## Hf3Nb2Ga3 (space group P6_3/mcm, #193)
DFT (r2SCAN) results
maximum phonon wavenumber: 290 cm^-1
phonon band center: 159 cm^-1
ΘD from the first moment of the phonon DOS: 304 K
widest gap in the phonon density of states: 0 cm^-1
phonon zero-point energy EZP: 29.5 meV/atom
specific heat capacity at constant volume cV (T = 298 K): 0.203 J/(g K)

## SrMn3(PO4)3 (space group Imma, #74)
r2SCAN+U results
maximum phonon wavenumber: 1164 cm^-1
highest LO phonon frequency at Γ: 1163 cm^-1
phonon band center: 456 cm^-1
ΘD from the first moment of the phonon DOS: 874 K
widest gap in the phonon density of states: 166 cm^-1
phonon zero-point energy EZP: 84.7 meV/atom

## Ag3Mg2PtO6 (space group C2/m, #12)
DFT (r2SCAN) results
remark: may be too low, without LO-TO splitting
maximum phonon wavenumber: 650 cm^-1

## Pt3Si (space group Pnma)
DFT (r2SCAN) results
maximum phonon wavenumber: 412 cm^-1
phonon band center: 157 cm^-1
ΘD from the first moment of the phonon DOS: 301 K
widest gap in the phonon density of states: 110 cm^-1
phonon zero-point energy EZP: 29.2 meV/atom
specific heat capacity at constant volume cV (T = 298 K): 0.152 J/(g K)

## Ga2AlCrO6 (space group R3, #146)
r2SCAN+U results
maximum phonon wavenumber: 745 cm^-1
highest LO phonon frequency at Γ: 745 cm^-1
phonon band center: 424 cm^-1
ΘD from the first moment of the phonon DOS: 813 K
widest gap in the phonon density of states: 0 cm^-1
phonon zero-point energy EZP: 78.8 meV/atom

## BeZnSi2As4 (space group I-4, #82)
DFT (r2SCAN) results
maximum phonon wavenumber: 515 cm^-1
highest LO phonon frequency at Γ: 515 cm^-1
phonon band center: 257 cm^-1
ΘD from the first moment of the phonon DOS: 493 K
widest gap in the phonon density of states: 104 cm^-1
phonon zero-point energy EZP: 47.8 meV/atom

## CoNb3S6 (space group P6322)
DFT (r2SCAN) results
maximum phonon wavenumber: 417 cm^-1
phonon band center: 259 cm^-1
ΘD from the first moment of the phonon DOS: 496 K
widest gap in the phonon density of states: 67 cm^-1
phonon zero-point energy EZP: 48.1 meV/atom
specific heat capacity at constant volume cV (T = 298 K): 0.409 J/(g K)

## Ge2Sb2Te5 (space group Cm)
r2SCAN+rVV10 results
remark: has imaginary modes; may be too low, without LO-TO splitting
maximum phonon wavenumber: 176 cm^-1

## LaYIn2Se4 (space group P2/m, #10)
r2SCAN+rVV10 results
maximum phonon wavenumber: 209 cm^-1
highest LO phonon frequency at Γ: 209 cm^-1
phonon band center: 102 cm^-1
ΘD from the first moment of the phonon DOS: 196 K
widest gap in the phonon density of states: 0 cm^-1
phonon zero-point energy EZP: 19.0 meV/atom

## SrLa3V4O16 (space group P-4m2, #115)
DFT (r2SCAN) results
remark: may be too low, without LO-TO splitting
maximum phonon wavenumber: 882 cm^-1

## Ni3Sn4 (space group R-3m)
DFT (r2SCAN) results
maximum phonon wavenumber: 239 cm^-1
phonon band center: 145 cm^-1
ΘD from the first moment of the phonon DOS: 278 K
widest gap in the phonon density of states: 16 cm^-1
phonon zero-point energy EZP: 27.0 meV/atom
specific heat capacity at constant volume cV (T = 298 K): 0.256 J/(g K)

## CaAgTeF (space group P4/nmm)
DFT (r2SCAN) results
maximum phonon wavenumber: 385 cm^-1
highest LO phonon frequency at Γ: 385 cm^-1
phonon band center: 143 cm^-1
ΘD from the first moment of the phonon DOS: 275 K
widest gap in the phonon density of states: 0 cm^-1
phonon zero-point energy EZP: 26.7 meV/atom

## SnSi2O6 (space group C2/c)
DFT (r2SCAN) results
maximum phonon wavenumber: 1210 cm^-1
highest LO phonon frequency at Γ: 1210 cm^-1
phonon band center: 505 cm^-1
ΘD from the first moment of the phonon DOS: 969 K
widest gap in the phonon density of states: 42 cm^-1
phonon zero-point energy EZP: 94.0 meV/atom

## B2 ScCu (space group Pm-3m)
DFT (r2SCAN) results
maximum phonon wavenumber: 247 cm^-1
phonon band center: 146 cm^-1
ΘD from the first moment of the phonon DOS: 280 K
widest gap in the phonon density of states: 0 cm^-1
phonon zero-point energy EZP: 27.2 meV/atom
specific heat capacity at constant volume cV (T = 298 K): 0.438 J/(g K)

## Na2ThF6 (space group P321, #150)
DFT (r2SCAN) results
maximum phonon wavenumber: 476 cm^-1
highest LO phonon frequency at Γ: 475 cm^-1
phonon band center: 231 cm^-1
ΘD from the first moment of the phonon DOS: 443 K
widest gap in the phonon density of states: 0 cm^-1
phonon zero-point energy EZP: 43.0 meV/atom

## YMnInSe3 (space group P21/m)
r2SCAN+rVV10 results
maximum phonon wavenumber: 253 cm^-1
highest LO phonon frequency at Γ: 253 cm^-1
phonon band center: 125 cm^-1
ΘD from the first moment of the phonon DOS: 239 K
widest gap in the phonon density of states: 0 cm^-1
phonon zero-point energy EZP: 23.2 meV/atom

## NaBa3PdO6 (space group R-3c)
DFT (r2SCAN) results
remark: may be too low, without LO-TO splitting
maximum phonon wavenumber: 549 cm^-1

## LaNi2AsN (space group Cmcm)
DFT (r2SCAN) results
maximum phonon wavenumber: 526 cm^-1
phonon band center: 205 cm^-1
ΘD from the first moment of the phonon DOS: 393 K
widest gap in the phonon density of states: 89 cm^-1
phonon zero-point energy EZP: 38.1 meV/atom
specific heat capacity at constant volume cV (T = 298 K): 0.328 J/(g K)

## MgZnSe2 (space group Pnma, #62)
r2SCAN+rVV10 results
maximum phonon wavenumber: 369 cm^-1
phonon band center: 167 cm^-1
ΘD from the first moment of the phonon DOS: 320 K
widest gap in the phonon density of states: 9 cm^-1
phonon zero-point energy EZP: 31.1 meV/atom
specific heat capacity at constant volume cV (T = 298 K): 0.376 J/(g K)

## K3(SeO4)F (space group I4/mcm)
DFT (r2SCAN) results
maximum phonon wavenumber: 918 cm^-1
highest LO phonon frequency at Γ: 918 cm^-1
phonon band center: 280 cm^-1
ΘD from the first moment of the phonon DOS: 538 K
widest gap in the phonon density of states: 419 cm^-1
phonon zero-point energy EZP: 52.2 meV/atom

## Sr2Nb5O9 (space group P4/mmm, #123)
DFT (r2SCAN) results
remark: has imaginary modes; may be too low, without LO-TO splitting
maximum phonon wavenumber: 745 cm^-1

## ZrTiS6 (space group Pm, #6)
r2SCAN+rVV10 results
maximum phonon wavenumber: 578 cm^-1
highest LO phonon frequency at Γ: 575 cm^-1
phonon band center: 246 cm^-1
ΘD from the first moment of the phonon DOS: 472 K
widest gap in the phonon density of states: 136 cm^-1
phonon zero-point energy EZP: 45.7 meV/atom

## Ba3Sn2 (space group P43212)
DFT (r2SCAN) results
maximum phonon wavenumber: 143 cm^-1
phonon band center: 77 cm^-1
ΘD from the first moment of the phonon DOS: 147 K
widest gap in the phonon density of states: 25 cm^-1
phonon zero-point energy EZP: 14.2 meV/atom
specific heat capacity at constant volume cV (T = 298 K): 0.190 J/(g K)

## Eu5Ru2O12 (space group C2/m, #12)
DFT (r2SCAN) results
remark: may be too low, without LO-TO splitting
maximum phonon wavenumber: 668 cm^-1